cobalt monosilicide (space group P2₁3), random substitution of silicon by boron, 3.1 per 100 lattice sites, or 6% of the Si sites, begun with parallel moments by GGA-PBEsol => typical B–B NN distance 3.59 angstrom, typical separation of B from its nearest Si neighbour 2.62 angstrom, typical separation of B from its nearest Co neighbour 2.16 angstrom, typical Si–Si NN distance 2.69 angstrom, typical separation of Si from its nearest Co neighbour 2.28 angstrom, typical Co–Co NN distance 2.67 angstrom